Computed values

TASK run on tetragonal lithium copper indium selenide (LiCuIn2Se4) in I-42m finished: hole mass (harmonic mean over directions) = 0.743 m_e